| Formula | Symmetry | Case | Method | Remark | Result |
|---|---|---|---|---|---|
| hexagonal vanadium(III) nitride | P-6m2, no. 187 | Tiᵢ diffusion | DFT-r2SCAN | not checked against measurements; a lower path may be missing | migration barrier within the (001) plane 1.04 eV; formation energy of the highest transition state for Ti migration, referenced to bulk Ti 9.94 eV; interstitial migration energy E_m along a path that never takes a substitutional site 1.51 eV |
| gas-phase reaction Hf(MeCp)2(CH3)2 + cyclo[OSiH2OSiH2OSiH2] → Hf(OSiH2OSiH2OSiH2(cyclo[C(CH3)CHCHCHCH]))(MeCp)(CH3)2 | - | second reactant: a molecular model of a siloxane ring of three Si; surface modeled: silica | r2SCAN-D4//ωB97X-D3(BJ) | not checked against measurements | Δ_rH(298 K) 52.5 kJ mol⁻¹ |
| H interstitial in amorphous In-Sn-Zn-O (In:Sn:Zn = 3:1:2) | - | model 6 (145 atoms/cell) | DD-PBE0 + transition-state theory with r2SCAN prefactors | a learned potential made the glass; the activation energy is too high, to judge by measurements on In-Ga-Zn oxides | common logarithm of the defect's diffusion coefficient in cm² s⁻¹, charge state +1, 100 °C -16.5; common logarithm of the defect's diffusion coefficient in cm² s⁻¹, charge state +1, 200 °C -13.2; common logarithm of the defect's diffusion coefficient in cm² s⁻¹, charge state +1, 300 °C -11.1; common logarithm of the defect's diffusion coefficient in cm² s⁻¹, charge state +1, 400 °C -9.7 |
| hydroxylated (-111) surface of monoclinic ZrO₂ with 4.5 bridging OH groups per nm² | - | surface Zr atom (bonded to 6 O, and to N of the adsorbate; 1.2 Å below the adsorbate-free surface's top heavy atom) beside the adsorbed product of the step O-H* + SiH(NMe2)3 → O-SiH(NMe2)2* + HNMe2, adsorbed at an areal density of 0.75/nm² | HSE06 ΔSCF on r2SCAN+rVV10 geometries | its lab check passed, but had no case like this; its calibration, in a metal, may not carry over; the product may have lower forms; less sure for a transition metal in a compound | E_B(Zr 3d5/2) (adsorbate-free surface E_vac = 0, calibrated to one experimental line) 186.44 eV |
| short-circuited Ru(0001)/Pca2_1-Hf₀.₅Zr₀.₅O₂(111)/Ru(0001) heterostructure | - | 6 cation planes thick, ordered alloy, hcp Ru strained to fit the film, abrupt single-domain model, polarization counted from cubic fluorite, polarized from bottom to top, with one added O atom just above cation plane 4 from the bottom (by its place in the cubic fluorite), one per 45 Å², neutral cell | PBEsol on r2SCAN+rVV10 geometries | not checked against measurements; the added atom left the layer that it was put in | uncorrected formation energy of the extra O referenced to O₂ at 0 K -3.06 eV |
| vapor-phase conversion of MoH(O)₂Cl and SiH₄ into MoH₂(O)₂ and SiH₃Cl by exchange of ligands | - | - | transition-state theory with Eckart tunneling on r2SCAN-D4//ωB97X-D3(BJ) | not checked against measurements | log10 k at 100 °C (high-pressure limit, k in cm³ molecule⁻¹ s⁻¹) -25.0; log10 k at 200 °C (high-pressure limit, k in cm³ molecule⁻¹ s⁻¹) -22.5; log10 k at 300 °C (high-pressure limit, k in cm³ molecule⁻¹ s⁻¹) -20.9; log10 k at 400 °C (high-pressure limit, k in cm³ molecule⁻¹ s⁻¹) -19.7 |
| reaction Ni(CH2CHCH2)(Cp)* → Ni(cyclo[CCHCHCHCH])(CH2CHCH2)* + H* on Ni/Si-terminated NiSi(111) precovered with 2.6 H per nm² | - | slab area 1.16 × 10⁻¹⁴ cm² per cell | RPBE//rev-vdW-DF2 | the layer rearranges into a higher form than its reference, and a lower one may exist; any barrier to entering the layer is left out | saddle-point energy with respect to the gaseous reactant 0.95 eV |
| anatase (titanium(IV) oxide) | - | Ni on the Ti site, charge +2, spin 1, about C2 symmetry, nucleus: Ti with 6 O at 1.87 to 2.37 Å, 2.37 Å from the atom with the most spin, mean of 2 alike | DFT-HSE06 | a lower, rearranged state exists | atomic spin population (Voronoi partitioning) -0.008 electrons; integrated p spin density inside the atomic PAW sphere -0.002 electrons; d-orbital spin population in the atom's PAW sphere -0.006 electrons |
| O₃ over fluorinated rutile GeO₂(110) bearing F at 5.6 nm⁻² in terminal and 5.6 nm⁻² in bridging sites | - | molecular adsorption, coverage 0.93 nm⁻² | r2SCAN+rVV10 | not checked against measurements; depends on the slab's thickness | adsorption energy (negative if bound) -0.28 eV |
| β-Si3N4(0001) with 6.0 NH2 and 6.0 NH per nm² | - | band of the antisymmetric Si-N stretch of N bonded to Hf and three Si (mixed with the skeletal bend at Si bonded to four N; the higher in wavenumber of 2 such; 4 modes per cell) at the reacting site after the step N-Hf(NH2)(NMe2)2* + NH3 → N-Hf(NH2)2(NMe2)* + HNMe2 (earlier: Hf(NMe2)4 binds at N-H and loses NMe2 as HNMe2, then NH3 replaces the grafted group's NMe2 with NH2, releasing HNMe2), 1.5 nm² cell | r2SCAN+rVV10 | such values missed their lab check in r2SCAN+rVV10; the product may have lower forms | harmonic band position averaged over modes with intensities as weights 949 1/cm; harmonic wavenumber ν̃ of the deuterated analogue (D instead of H) 896 1/cm |
| cubic elemental silicon | Fd-3m, no. 227 | Si-site Ir impurity at the 30-degree Shockley partial dislocation, Burgers vector 1/6⟨112⟩, line along ⟨110⟩, glide plane (111), core structure: glide set, with its core atoms paired along the line, one defect per 15.4 Å of line | DFT-r2SCAN | this method missed its lab check | segregation energy from the bulk (charge state +1) to the dislocation core (charge state -1), Fermi level at mid-gap, sign chosen so that positive means attraction 0.50 eV; binding energy to the dislocation in charge state +1 (positive = attractive) 0.06 eV; binding energy to the dislocation in charge state 0 (positive = attractive) 0.40 eV; binding energy to the dislocation in charge state -1 (positive = attractive) 0.93 eV |
| reactant complex of the gas-phase ligand exchange Hf(N(CH3)2)3Cp + AlH3 → HfH(N(CH3)2)3 + AlH2Cp | - | S = 0 | PW6B95-D3(BJ)//ωB97X-D3(BJ) | not checked against measurements | relative enthalpy at 298 K (vs. separated reactants) -170.1 kJ mol⁻¹ |
| reaction Cu(hfac)(cod)* → Cu(cod)* + hfac* on Al-terminated θ-CuAl2(001) precovered with 3.8 CH3 per nm² | - | 1.83 nm² cell, cod: 1,5-cyclooctadiene, hfac: hexafluoroacetylacetonate | harmonic transition-state theory on optB88-vdW//rev-vdW-DF2 | the same calculation in rev-vdW-DF2 missed its lab check on clean surfaces' barriers; the surface itself rearranges; the search may have missed a lower arrangement of the layer; may be too fast, as any rise to the separated fragments isn't counted | log10 of the probability of reaction per impinging gas molecule at 300 °C, provided the layer does not block it 0.0 |
| SiHCl₃* → SiCl₃* + H* on CsCl-type RuSi(110), Ru/Si termination, 16.5 Ru per nm² precoverage | - | slab area 0.97 × 10⁻¹⁴ cm² per cell | harmonic transition-state theory on r2SCAN+rVV10//rev-vdW-DF2 | the same calculation in rev-vdW-DF2 missed its lab check on clean surfaces' barriers; the program warned about an electronic state; an adsorbed state may be short-lived; it may split as it lands; the saddle is mainly another motion than the bond's breaking; may be too fast, as any rise to the separated fragments isn't counted | lg(k_fwd/s⁻¹) at 200 °C 11.0; lg(k_fwd/s⁻¹) at 300 °C 11.3; lg(k_fwd/s⁻¹) at 400 °C 11.4 |
| hexagonal osmium | P6₃/mmc, no. 194 | Pd diffusion by exchange with a vacancy, occupying the Os lattice site, associated with a missing Os atom | PBEsol on r2SCAN geometries | the same calculation in r2SCAN missed its lab check on differences between solutes | intrinsic diffusion activation energy (equilibrium vacancies) 6.35 eV; diffusion activation energy at constant vacancy concentration 2.87 eV |
| amorphous In-Zn oxide (In:Zn = 1:2) | - | In atom (bonded to 5 O and 1 H; to 5 O without the defect; 1.89 Å from the defect) at interstitial H (charge -1; as H on metal; nearest metals Zn at 1.8 Å, In at 1.9 Å, In at 2.3 Å, Zn at 2.8 Å and Zn at 3.2 Å) | HSE06 on r2SCAN geometries | such values missed their lab check, which had only other elements; a learned potential made the glass; usually not the lowest form at this charge; includes a lasting rearrangement of the glass | quadrupole coupling constant C_Q of ¹¹⁵In 254 MHz |
| hydroxylated (0001) surface of hexagonal La₂O₃ with 10.0 OH groups per nm² | - | reaction O-H* + La(iPrCp)3 → O-La(iPrCp)2* + iPrCpH (first ligand exchange), slab model with a 1.20 nm² lateral cell | HSE06-D3(BJ)//r2SCAN+rVV10 | not checked against measurements | E_ads before reaction (negative = bound) -2.74 eV; ΔE_rxn from the separated reactants to the separated products -1.41 eV; reaction energy from separated reactants to separated products, best site found -1.81 eV; pre-desorption reaction energy, from separated reactants to adsorbed products -2.24 eV; desorption energy E_des (gaseous product) 0.83 eV |
| Ni-doped Mo(100) (one substitutional dopant, site 1.4 Å below the surface) | - | - | rev-vdW-DF2 | - | Ni height above the topmost atoms of the clean surface -1.90 Å; off-site displacement of Ni 0.47 Å; nearest Ni–Mo separation 2.51 Å; Bader charge of the nickel atom -0.50 e; Δr_max (host atoms) 0.77 Å |
| reaction 1/2 [Al(N(CH3)2)3]2(g) + NiCp(NO)(g) → NiAl(s) + CpH(g) + 3 CH3NCH2(g) + 1/2 N2(g) + H2O(g) | - | - | r2SCAN+rVV10//rev-vdW-DF2 | this method missed its lab check, putting depositions too far uphill | electronic energy change of the reaction, ΔE 1.83 eV; reaction free energy at 200 °C with each gas at 1 bar -1.69 eV; reaction free energy at 300 °C with each gas at 1 bar -2.35 eV; reaction free energy at 400 °C with each gas at 1 bar -3.01 eV |
| 4H-SiC | P63mc | B on Si's site next to Ga on Si's site, 4H polytype, charge -1, spin 1/2, on the hexagonal site of Si and the hexagonal site of Si, about C1 symmetry, nucleus: C with 3 Si at 1.85 to 1.87 Å and 1 Ga at 1.98 Å, 3.29 Å from the atom with the most spin | DFT-HSE06 | - | smallest-magnitude principal component of the carbon-13 HFC tensor -0.57 MHz; intermediate-magnitude principal value of the ¹³C hyperfine tensor -0.67 MHz; A(¹³C) principal value (largest in magnitude) 20.6 MHz; core contribution to A_iso(¹³C) -7.89 MHz |
| amorphous In-Ga oxide (In:Ga = 2:1) | - | O atom (bonded to 2 In and 1 Ga at 1.95 to 2.13 Å), defect-free, quenched sample 6 | DFT-r2SCAN | such values missed their lab check; a learned potential made the glass | ¹⁷O quadrupole coupling constant (C_Q) 5.90 MHz; EFG asymmetry parameter η 0.20 |
| GaAs | F-43m | Fe on Ga's site at the As core of the perfect 60° dislocation, Burgers vector 1/2⟨110⟩, line along ⟨110⟩, glide plane (111), core structure: glide set, with a 5/7 ring and a single period, one defect per 16.0 Å of line | HSE06 on r2SCAN geometries | not checked against measurements | equilibrium charge state q at the dislocation core for E_F = E_VBM + E_g/2 -1 e; lowest-formation-energy charge state in the bulk crystal, E_F at midgap -1 e; ε(0/-1) − E_VBM in the bulk 0.36 eV |
| Sb substituting for Si at the coincidence interface of tetragonal MoSi2(110) with two sheets of graphene | - | substituting on the most compressed Si site, one solute atom per 0.71 nm², matched at 4:13 surface cells, rotated by 13.9°, graphene strained by 2.1% and 1.8% | r2SCAN+rVV10 | not checked against measurements; an idealized interface, with no sites tried inside the graphene | E_seg vs. substitutional solute in bulk MoSi₂ (E_seg < 0: segregation favored) -0.02 eV |
| wurtzite aluminium nitride | P6₃mc, no. 186 | Hf on the Al site adjacent to Zr on the Al site, charge +1, spin 1/2, about C1 symmetry, nucleus: Zr with 4 N at 2.04 to 2.10 Å, part of the defect and with the most spin | r2SCAN on HSE06 geometries | - | atomic spin population (Voronoi partitioning) 0.309 electrons |
| the gas-phase dissociation CoCp(thf)⁺ → Co(thf)⁺ + Cp | - | thf: tetrahydrofuran | ωB97M-V//ωB97X-D3(BJ) | not checked against measurements | reaction energy for dissociation at 0 K 3.55 eV |
| gaseous Hf(N(CH3)2)3(HCOO) | - | - | ωB97X-D3(BJ) | - | net dipole moment 0.38 D |
| In-Ga-Zn oxide (amorphous, 1:1:2 metal atomic ratio) | - | O atom (bonded to 1 In, 1 Ga and 2 Zn; 2.93 Å from the defect) at an O vacancy with one H 2.1 Å away (charge -1; as H on metal; the missing O was bonded to 2 Ga and 1 Zn; the metals nearest to the vacant site are Ga at 1.4 Å, Ga at 1.4 Å, Zn at 2.1 Å, In at 3.1 Å and Zn at 3.1 Å) | LAK on r2SCAN geometries | such values missed their lab check; a learned potential made the glass; metals trap two of the electrons, and in HSE06 such forms are almost never as stable as charge +1; the sign means little, as η is near 1 | ¹⁷O quadrupole coupling constant (C_Q) 1.93 MHz |
| near-interface carbon interstitial in SiO₂/4H-SiC(11-20) | - | 1.3 Å into the amorphous SiO2 from interface 2, bonded to 1 C + 1 H + 1 O + 1 Si at charge +2, bonded to 1 O + 2 Si at charge -2 | DFT-r2SCAN | one site in one model; includes a wider rearrangement of the stack; the defect moves or rebonds away from this site; the same calculation in HSE06 missed its lab check | effective Hubbard correlation energy U of the defect at charge 0 3.90 eV; effective Hubbard correlation energy U of the defect at charge -1 -0.55 eV |
| Mo vacancy (V_Mo) close to the interface between amorphous HfO₂ and the underlying monolayer MoS₂ | - | 3.0 Å into the monolayer MoS2 from interface 1, at a site bonded to 6 S, Fermi level at the VBM of monolayer MoS2, against bcc Mo | r2SCAN+rVV10 | one site in one model; includes a wider rearrangement of the stack; not converged with the cell's size; not checked against measurements | E_f (q = +4) 4.31 eV; E_f (q = +2) 5.09 eV |
| N diffusion along the Σ9 (221)[1-10] symmetric tilt grain boundary in fcc Cu | - | - | RPBE | the same calculation in r2SCAN missed its lab check | activation energy for diffusion along [1-10] (including any defect formation energy) 0.21 eV; activation energy for diffusion along [11-4] (including any defect formation energy) 0.81 eV; activation energy difference relative to bulk diffusion, along the easiest direction -0.65 eV; Q_gb,min − Q_bulk + E_seg -1.04 eV |
| Ruddlesden–Popper (RP) compound Ba₅Hf₄O₁₃ | - | zero-stress I4/mmm geometry, axes as in the high-symmetry RP parent cell, a ≤ b | PBEsol on r2SCAN+rVV10 geometries | not checked against measurements | a-axis Born effective charge averaged over the O atoms -2.82 e; average Born effective charge of O along the b axis -2.82 e; ⟨Z*_cc⟩ of O -2.82 e |
| isolated iron adatom on an unsupported 2H-MoTe₂ monolayer | - | - | rev-vdW-DF2 | the same atoms are lower as another defect; not checked against measurements | binding energy of the free neutral atom to the sheet (positive if bound) 1.86 eV |